Within ωB97X-D3(BJ), gaseous NiS⁻ (doublet, anion of: nickel monosulfide) (remark: a ground state's spin is unsure) is found to have an interatomic distance d(Ni-S) of 2.047 Å.
A C atom (bonded to 2 F) of gaseous difluorocarbene (CF2) (isolated molecule) was studied in r2SCAN+rVV10, where its interatomic distance between bonded C and F atoms equals 1.30 Å.
Within DFT-LDA, gadolinium-doped tetragonal ZrO2 (space group P42/nmc) with Gd on 6.25% of its cation sites and compensating vacancies on 1.56% of its O sites (clamped to the polar phase's (111) plane at +2% biaxial strain, in its own lowest orientation, one quasi-random Zr30Gd2O63 cell) (remark: not checked against measurements; the tetragonal cell is distorted, and is tetragonal only on average) is found to have a direction-averaged optical permittivity of 5.45.
Within harmonic transition-state theory on RPBE//rev-vdW-DF2, CH3NH2* → CH3* + NH2* on Mo(321) is found to have a log10(k_f/s⁻¹) at 200 °C of 1.4, a log10(k_f/s⁻¹) at 300 °C of 3.5, a log10(k_f/s⁻¹) at 400 °C of 4.9, a log10 of the backward rate constant in site⁻¹ s⁻¹ at 300 °C and unit coverages of -12.1 and a log10 of the probability of reaction per surface impingement from the gas at 300 °C of -6.5.
a wurtzite AlN(0001) film sandwiched between Co-terminated CoSi2(001) electrodes under short-circuit conditions (8 cation planes thick, fluorite-type CoSi2 strained to fit the film, abrupt single-domain model) was studied in PBEsol on r2SCAN+rVV10 geometries (remark: the same calculation in r2SCAN+rVV10 missed its lab check; an electrode reconstructed; includes any change in the interface's bonding), where its n-type SBH difference between polarization states (away from minus toward the electrode) equals 1.27 eV.
Within r2SCAN meta-GGA, an O atom (bonded to 4 In; 3.02 Å from the defect) (the lower in coupling of 2 such) at an O vacancy (charge +2; the missing O was bonded to 4 In; nearest metals In at 2.1 Å, In at 2.3 Å, In at 2.7 Å, In at 2.9 Å and In at 3.2 Å) in amorphous In-Ga-Zn oxide (In:Ga:Zn = 10:1:1) (remark: such values missed their lab check; a learned potential made the glass) is found to have a ¹⁷O quadrupolar coupling constant C_Q of -2.52 MHz and an asymmetry parameter of the nuclear quadrupole interaction of 0.56.
Within transition-state theory on ωB97M(2)//PBE0-D3(BJ), the gas-phase reaction Co(MeCp)(CO)2 + H2 → CoH(CO)2 + MeCpH (remark: not checked against measurements; the saddle lies below the separated products; far from the other functionals; a ground state's spin is unsure; the products need a change of spin; oxidative addition wasn't searched) is found to have a log10(k_obs/s⁻¹) under pseudo-first-order conditions, 100 Pa co-reactant, 200 °C of -33.8, a log10(k_obs/s⁻¹) under pseudo-first-order conditions, 100 Pa co-reactant, 300 °C of -25.9 and a log10(k_obs/s⁻¹) under pseudo-first-order conditions, 100 Pa co-reactant, 400 °C of -20.3.
The 11 O atoms (those within 4 Å of the defect) at an O vacancy (charge 0; the missing O was bonded to 4 In; nearest metals In at 2.0 Å, In at 2.1 Å, In at 2.3 Å, In at 2.4 Å and In at 3.5 Å) in amorphous indium zinc oxide with an atomic In:Zn ratio of 5:1 was studied in r2SCAN meta-GGA (remark: not checked against measurements; a learned potential made the glass; it may ionize in a larger cell), where its initial-state ⟨E_B(defect) − E_B(no defect)⟩ for the O 1s level of the same atoms equals 0.06 eV.
Within optB88-vdW//rev-vdW-DF2, the reaction Co(CH2CHCH2)(CO)3(g) + 2 SiH3N(CH3)2(g) → CoSi2(s) + 2 CH3NCH2(g) + 3/2 C2H2(g) + 3 CO(g) + 5 H2(g) (remark: this method missed its lab check, putting depositions too far uphill) is found to have a ΔE_elec of reaction of 7.28 eV, a ΔG_rxn (200 °C, each gas at 1 bar) of 1.03 eV, a ΔG_rxn (300 °C, each gas at 1 bar) of -0.08 eV and a ΔG_rxn (400 °C, each gas at 1 bar) of -1.19 eV.
Within r2SCAN+rVV10, wurtzite GaN alloyed with In at 33.3% of the cation sites ((0001) film at +2% biaxial strain, one quasi-random Ga32In16N48 cell) (remark: this method missed its lab check) is found to have an ε∞ (E ⊥ c) of 6.37 and an extraordinary component of the high-frequency dielectric tensor, E ∥ c of 6.43.
an N vacancy near the interface of pseudomorphic Al0.25Ga0.75N on GaN(0001) (4.1 Å into the Al0.25Ga0.75N from interface 2, the N face, (000-1), of GaN against Al0.25Ga0.75N, at a site bonded to 1 Al + 3 Ga) was studied in TASK (remark: one site in one model; the same calculation in HSE06 missed its lab check), where its effective correlation energy U (negative for negative-U behavior), charge state +2 equals -0.18 eV, its effective correlation energy U (negative for negative-U behavior), charge state +1 equals 2.90 eV and its effective correlation energy U (negative for negative-U behavior), charge state 0 equals 0.17 eV.
A Zn atom (neighbours O at 1.97, 1.99, 2.01, 2.09 and 2.30 Å; nearest metal Ga at 2.95 Å; 2.18 Å from the defect) at interstitial H (charge +1; as a hydroxyl; nearest metals Zn at 2.2 Å, Zn at 2.4 Å, Zn at 2.7 Å, In at 2.7 Å and In at 2.9 Å) in non-crystalline InGaZnO4 was studied in HSE06 ΔSCF on r2SCAN geometries (remark: not checked against measurements; a learned potential made the glass; without the cell's charged background, about 0.2 eV higher per unit of positive charge), where its XPS chemical shift ΔE_b of the Zn 2p level relative to its mean in the defect-free film equals 0.10 eV.
the bimolecular oxidative-addition reaction between Ru(CO)4(g) and H2O(g) producing RuH(OH)(CO)4(g) was studied in ωB97X-D3(BJ), where its Hirshfeld partial charge on the Ru atom of the first reactant equals 0.13 e, its r(O-H) for the reacting bond of reactant 2 equals 0.96 Å, its BO_Mayer(O–H) of the reacting bond in reactant 2 equals 1.00 and its Hirshfeld charge on O in the second reactant equals -0.33 e.
Within r2SCAN ΔSCF on r2SCAN+rVV10 geometries, an F atom (bonded to Mo; F-Mo 1.87 Å) of intact adsorbed MoF6 on bare NiAl(110) (coverage 1.08 per nm²) (remark: its lab check passed, but had no case like this; partly dissociated, with a bond stretched by over 18%) is found to have a binding energy of the F 1s photoemission line (zero at the Fermi level, calibrated using one measured line) of 683.09 eV.
An In atom (with a share of the trapped electrons; neighbours O at 2.09, 2.12 and 2.19 Å; nearest metal Ga at 2.48 Å; 2.64 Å from the defect) at interstitial H (charge -1; as a hydroxyl; nearest metals Ga at 2.3 Å, Ga at 2.4 Å, In at 2.6 Å, Ga at 2.8 Å and Ga at 3.0 Å) in amorphous indium gallium oxide with an atomic In:Ga ratio of 1:5 was studied in r2SCAN meta-GGA (remark: not checked against measurements; a learned potential made the glass; metals trap two of the electrons, and in HSE06 such forms are almost never as stable as charge +1; without the cell's charged background, about 0.2 eV higher per unit of positive charge; with the core hole its sign may differ), where its initial-state ΔBE(In 1s) vs. the In mean in the defect-free film equals 0.19 eV and its initial-state In 1s core-level binding energy shift relative to the same atom in the defect-free structure equals -0.23 eV.
Within optB88-vdW//rev-vdW-DF2, CH2C(C)O adsorbed on Ru(0001) (remark: the same calculation in rev-vdW-DF2 missed its lab check) is found to have an energy of formation from CH4(g), H2O(g) and H2(g) of 3.17 eV.
CO2 on Ni(111) was studied in detailed balance with unit sticking on optB88-vdW//rev-vdW-DF2 (remark: the same calculation in rev-vdW-DF2 missed its lab check on binding energies), where its log10 of the rate constant for desorption in s⁻¹ at 200 °C equals 11.9, its log10 of the rate constant for desorption in s⁻¹ at 300 °C equals 12.1 and its log10 of the rate constant for desorption in s⁻¹ at 400 °C equals 12.3.
Within LAK on r2SCAN geometries, a Zn atom (bonded to 4 O; 3.11 Å from the defect) at an O vacancy holding one H (charge +1; as H on metal; the missing O was bonded to 2 Ga and 1 Zn; nearest metals Ga at 1.8 Å, Zn at 2.3 Å, Ga at 2.3 Å, Zn at 3.1 Å and Ga at 3.1 Å) in a-In–Ga–Zn–O with cation ratio In:Ga:Zn = 1:3:6 (remark: such values missed their lab check; a learned potential made the glass) is found to have a nuclear quadrupole coupling constant C_Q of ⁶⁷Zn of -22.3 MHz.
The reaction Hf(OtBu)4 → C16H35HfO4* + H* (by C-H scission; Hf(OtBu)4 = tetrakis(tert-butoxo)hafnium) at a full inhibitor layer of acetic acid (bound by AcOH → C2H3O2* + ½ H2; 7.4 per nm²), less one molecule per cell, on pristine W(110) (1.48 nm² cell) was studied in optB88-vdW//r2SCAN+rVV10 (remark: not checked against measurements), where its ΔE_rxn (separated reactants → adsorbed products) equals 2.37 eV.
Interstitial N in alpha-quartz SiO2 (P3221) (charge +1) was studied in r2SCAN meta-GGA (remark: such values missed their lab check; the frozen core may make Si's shifts 10 to 20% too large), where its initial-state Si 2p core-level binding-energy shift relative to the perfect crystal (single atom 2.2 Å from the defect center, lower value of the 2 inequivalent sites at that distance) equals 1.46 eV, its Si 2p BE shift vs. defect-free bulk in the initial-state approximation (single atom 2.2 Å from the defect centre, higher-valued of 2 environments at this distance) equals 1.52 eV, its ΔE_B(Si 2p) w.r.t. perfect bulk (initial-state approx., 1 atom, 3.3 Å from defect center) equals 0.76 eV and its ΔE_B(Si 2p) w.r.t. perfect bulk (initial-state approx., 1 atom, 3.6 Å from defect center) equals 0.71 eV.
Pd/Si-terminated Fe2P-type Pd2Si(0001) with 12.4 O atoms per nm², deposited at random and annealed (mean of 2 samples, cut with its top layer 1.75 Å above the next (Pd/Si) layer, termination variant 1, 145 Å² surface cell) was studied in PBEsol + Boltzmann transport (remark: the same calculation in r2SCAN missed its lab check on pure metals; some of the deposited atoms didn't stay), where its surface diffuseness 1 − p (0 = fully specular) equals 0.540 and its dρ/d(1/t) per surface in the thick-film limit equals 27.95 μΩ cm nm.
Within r2SCAN meta-GGA, an In atom (bonded to 5 O; 3.26 Å from the defect) at interstitial H (charge +1; as a hydroxyl; nearest metals Zn at 2.4 Å, Zn at 2.4 Å, Zn at 2.5 Å, Zn at 2.9 Å and Zn at 2.9 Å) in amorphous indium zinc oxide with an atomic In:Zn ratio of 1:3 (remark: such values missed their lab check, which had only other elements; a learned potential made the glass) is found to have a C_Q(¹¹⁵In) of 242 MHz and an asymmetry parameter of the nuclear quadrupole interaction of 0.44.
gas-phase AgS homolysis to Ag and S was studied in ωB97M-V//ωB97X-D3(BJ) (remark: not checked against measurements), where its 0 K bond dissociation energy equals 2.41 eV.
Within HSE06 hybrid DFT, a Vac_Si center in sinoite (disilicon dinitride oxide) (charge -1, spin 1/2, about C1 symmetry, nucleus: Si with 1 O at 1.63 Å and 3 N at 1.72 to 1.73 Å, 3.7 Å from the atom with the most spin) (remark: this charge is never the stable one; the isotropic part lacks core polarization) is found to have a ²⁹Si isotropic hyperfine coupling constant of 1.59 MHz and an anisotropic part b of the silicon-29 hyperfine interaction (where A∥ = a + 2b) of 0.23 MHz.
SiF adsorbed on Pt(111) (1.29 nm² cell) was studied in rev-vdW-DF2 (remark: the surface itself rearranges; may be far too high, as forms that rebuild the surface were set aside), where its E_f/adsorbate (mean) at 7.8 per nm², gas references HF, SiH4 and H2 equals -3.10 eV.
Within r2SCAN+rVV10, orthorhombic Pca2_1 ZrO2 with La and Ga on 3.12% and 3.12% of the cation sites and compensating V_O on 1.56% of the O sites (stress-free, one quasi-random Zr30LaGaO63 cell, uniform polarization reversal with the polar and spacer layers swapping roles) (remark: this method missed its lab check; real films switch at far lower fields) is found to have an E_c (intrinsic, max. path slope, forward) of 9.6 MV/cm and a backward-switching intrinsic E_c, from the steepest gradient of the energy–polarization path of 6.2 MV/cm.
Within ωB97X-D3(BJ), gaseous AuF (name: gold monofluoride) is found to have a ZPE of 0.034 eV and a vibrational constant ω_e of 541 cm^-1.
Within RPBE + Boltzmann transport, L12 NbRh3 (remark: the same calculation in r2SCAN missed its lab check) is found to have an EMFP at 295 K (ρλ product / phonon-limited resistivity) of 9.83 nm and a current-weighted electron mean free path at 295 K of 11.7 nm.
CHCHCHCCO adsorbed on Cu(111) was studied in r2SCAN+rVV10//rev-vdW-DF2 (remark: the same calculation in rev-vdW-DF2 missed its lab check), where its energy of formation from CH4(g), H2O(g) and H2(g) equals 8.48 eV.
Within PBE0-D3(BJ)//ωB97X-D3(BJ), gaseous As(OEt) (name: ethoxoarsenic) (remark: not checked against measurements) is found to have an ionization energy without geometry relaxation of 8.18 eV, an AIE of 7.88 eV, an EA_v of 0.70 eV, an electron affinity E(optimized neutral) − E(optimized anion) of 0.84 eV and a VDE (anion) of 0.92 eV.
Within ωB97M-V//ωB97X-D3(BJ), the gas-phase dissociative electron attachment e⁻ + SiCl2(OH2) → SiCl(OH2) + Cl⁻ (remark: not checked against measurements) is found to have a 0 K thermochemical limit for the reaction of 0.99 eV.
A Ga_Mo center in tetragonal molybdenum disilicide was studied in RPBE (remark: not checked against measurements), where its P_min, lowest principal value of the elastic dipole tensor P_ij (P > 0 for expansion) equals 0.3 eV, its second-largest principal component of the elastic dipole tensor (positive if the defect expands the lattice) equals 10.4 eV and its largest eigenvalue of the defect force-dipole tensor (positive when the defect expands the lattice) equals 10.4 eV.